Computed values

[PBEsol+SOC] LuCo2Ge2 in I4/mmm: D(E) averaged from about 0.2 eV below to about 0.2 eV above E_F = 0.600 states/eV per atom
[MACE-MPA-0 (machine-learned potential)] NiMnTaTi in F-43m, No. 216: bulk modulus B_0 = 179 GPa
[DFT-PBEsol] Rb₂CsAt₃ in P-3m1, No. 164, (0001) biaxial strain, ε_∥ = +1%, ε_⊥ = 0: static ε_r = 5.8
[r²SCAN+D4] InCuBe₂S₄ in I-42m, No. 121: static ε_r = 8.9
[DFT-r2SCAN] CoGaF₆ in R-3, No. 148 (remark: doubtful: two programs disagree under PBEsol): mean nearest-neighbour distance = 1.893 Å, c-axis lattice parameter = 13.20 Å, average nearest-neighbor distance at the 6-coordinate Ga site = 1.890 Å
[optPBE-vdW] ordered SrTe₀.₂₅Se₀.₇₅ in R-3m, No. 166 (remark: without LO-TO splitting): ω_max(Γ) = 181 1/cm
[DFT-HSE06] SnCa₂O₄ in Pbam, No. 55: theoretical electronic band gap = 4.50 eV [experiment: band gap 5.05 eV]
[DFT-r2SCAN] TiSiC₂ in R3m, No. 160: a-axis lattice constant = 3.184 Å, c-axis lattice parameter = 31.97 Å, ρ_calc = 3.550 g cm⁻³, mean nearest-neighbour distance = 1.936 Å, shortest bond length from Si to its first coordination sphere = 1.883 Å, maximum distance from Si to its first-shell neighbors = 1.936 Å